Calculated properties

Within AM05, Ca3CdNb2O9 (P-3m1) (remark: doubtful) is found to have a directionally averaged hole effective mass (harmonic mean) of 1.587 m_0.
Within TASK, CsRb2BiO4 (I-42m) (remark: doubtful) is found to have a directionally averaged hole effective mass (harmonic mean) of 5.885 m_0.
Ca2CdZnO2S2 (P3m1) was studied in r2SCAN+rVV10, where its directionally averaged hole effective mass (harmonic mean) equals 0.624 m_0, its polycrystalline shear modulus in the Voigt-Reuss-Hill approximation equals 34.33 GPa, its E_VRH equals 89.79 GPa, its C11 equals 129.4 GPa and its C12 equals 56.46 GPa.
Ga3Al2P4As (R3m) (with the lattice vectors of In3Al2P4As) was studied in r2SCAN, where its directionally averaged hole effective mass (harmonic mean) equals 0.199 m_0.
Within PBEsol, InGa6P3As4 (R3m) is found to have a directionally averaged hole effective mass (harmonic mean) of 0.126 m_0.
Pb2SnZr3O9 (Cmmm) was studied in r2SCAN (remark: doubtful), where its directionally averaged hole effective mass (harmonic mean) equals 0.643 m_0.
wurtzite AlN (P63mc) (+1.5% shear, axes [1-100] and [11-20]) was studied in TM, where its directionally averaged hole effective mass (harmonic mean) equals 0.694 m_0, its E_strained − E_unstrained equals 0.897 meV atom⁻¹ and its shear stress component equals 1.849 GPa.
Within PBEsol, Mg2SnO4 (C2/m) (+1.5% strain along the [100] axis, no transverse cell relaxation) is found to have a directionally averaged hole effective mass (harmonic mean) of 2.433 m_0, an E_strained − E_unstrained of 1.357 meV atom⁻¹ and a uniaxial stress (+ tensile, − compressive) of 2.901 GPa.